Calculated properties

WNi intermetallic (P4/mmm) (biaxial ε∥ = -2.4%, (001) plane) was studied in r2SCAN, where its average band velocity magnitude at EF equals 4.025 10⁵ m/s.
Within r2SCAN, In2NSb (R3m) (-0.75% uniaxial strain parallel to [11-20]) (remark: doubtful) is found to have an average band velocity magnitude at EF of 5.078 10⁵ m/s.
the silver tantalum phosphide AgTaP2 (R-3m) was studied in PBEsol, where its average band velocity magnitude at EF equals 3.972 10⁵ m/s.
Within TPSS, nickel antimonide (P6_3/mmc) (starting prototype: wurtzite) (remark: doubtful) is found to have an average band velocity magnitude at EF of 5.560 10⁵ m/s.
the tungsten molybdenum nitride WMoN2 (Pmm2) (-2% uniaxial strain parallel to [100]) was studied in revTPSS, where its average band velocity magnitude at EF equals 5.428 10⁵ m/s.
Within PBE, Ni3Pd (Cmmm) (at 16 GPa) is found to have an average band velocity magnitude at EF of 2.961 10⁵ m/s, a spin polarisation in the vicinity of the Fermi level of -59.80 % and a largest atomic spin magnetic moment of 0.642 Bohr magnetons.
L12 LuAl3 (Pm-3m) (+1% biaxial strain in the (001) plane) was studied in WC (remark: doubtful), where its average band velocity magnitude at EF equals 7.062 10⁵ m/s.
Within PW91, 4H-gold (P6_3/mmc) (+1.5% uniaxial strain parallel to [0001]) is found to have an average band velocity magnitude at EF of 13.11 10⁵ m/s.
Within PBE, AlCd2 intermetallic (I4/mmm) (with the lattice vectors of AlAu2) (remark: doubtful) is found to have an average band velocity magnitude at EF of 12.73 10⁵ m/s.
GaAlNSb (R3m) was studied in PBEsol (remark: doubtful), where its average band velocity magnitude at EF equals 4.997 10⁵ m/s.
Within rev-vdW-DF2, ZrN (P63/mmc) (+2.25% biaxial strain in the (10-10) plane) (remark: doubtful) is found to have an average band velocity magnitude at EF of 4.465 10⁵ m/s.
B2 lithium auride (+1.5% [001]/[110] shear strain) was studied in PBE+D3(BJ) (remark: doubtful), where its average band velocity magnitude at EF equals 8.486 10⁵ m/s.
the copper tin oxide CuSnO2 (P4mm) was studied in rVV10, where its average band velocity magnitude at EF equals 3.730 10⁵ m/s.
W2CoNi intermetallic (P4/mmm) was studied in WC (remark: not the ground state; doubtful), where its average band velocity magnitude at EF equals 2.766 10⁵ m/s.
Within revPBE, AuCd (P-6m2) (remark: doubtful) is found to have an average band velocity magnitude at EF of 12.18 10⁵ m/s.
Within LDA, BaHfZn2 intermetallic (P4/mmm) (+2% uniaxial strain parallel to [110]) (remark: doubtful) is found to have an average band velocity magnitude at EF of 3.939 10⁵ m/s.
hcp copper was studied in PBEsol, where its average band velocity magnitude at EF equals 9.981 10⁵ m/s.
Within SCC-DFTB (tight binding), 4H-elemental silver (P6_3/mmc) (+1.5% [0001]/[11-20] shear strain) is found to have an average band velocity magnitude at EF of 11.23 10⁵ m/s, an energy relative to the unstrained structure of 0.123 meV atom⁻¹ and a shear stress of 0.136 GPa.
Within PBEsol, FePt2Cu intermetallic (P4/mmm) (remark: not the ground state) is found to have an average band velocity magnitude at EF of 3.681 10⁵ m/s, a spin polarisation in the vicinity of the Fermi level of -59.78 % and a largest atomic spin magnetic moment of 3.133 Bohr magnetons.
Within PBE+D3(BJ), alpha′-Ag3In is found to have an average band velocity magnitude at EF of 12.24 10⁵ m/s.
PdCoOS (R3m) (biaxial ε∥ = +2%, (11-20) plane) was studied in WC, where its average band velocity magnitude at EF equals 2.487 10⁵ m/s, its energy relative to the unstrained structure equals 11.03 meV atom⁻¹ and its average in-plane normal stress (+ tensile, − compressive) equals 6.745 GPa.
RuPt2Ni intermetallic (P4/mmm) (-3.6% uniaxial strain parallel to [110]) was studied in PBEsol (remark: doubtful), where its average band velocity magnitude at EF equals 2.842 10⁵ m/s.
Within PBEsol, delafossite PdCoO2 (R-3m) (-0.5% uniaxial strain parallel to [11-20]) is found to have an average band velocity magnitude at EF of 4.837 10⁵ m/s, an energy relative to the unstrained structure of 0.251 meV atom⁻¹ and a σ (uniaxial, tension positive) of -1.359 GPa.
Within WC, hafnium mononitride (Fm-3m) (with the lattice vectors of NbN) (remark: doubtful) is found to have an average band velocity magnitude at EF of 11.85 10⁵ m/s.